{"compound": "cadmium bromide", "system": "In replacing Cd (InCd) in a sheet, 1/12 substitution", "method": "DFT (PBE)", "ionization potential [eV]": 5.3}
{"compound": "α-LiSiNO", "method": "DFT (PBE)", "V/N [A^3/atom]": 10}
{"compound": "bcc tungsten (111)", "system": "14.6 Å thin film", "experimental value": "work function 4.47 eV (single crystal, (111) face, clean surface)", "method": "DFT (PBE)", "vacuum work function [eV]": 4.2}
{"compound": "PtPdNi2", "space_group": "Pmmm", "system": "(110) surface, 6.5 Å film", "method": "DFT-LDA", "remark": "doubtful: it includes the strain energy of another functional's geometry", "E_surf [J m-2]": 2.2}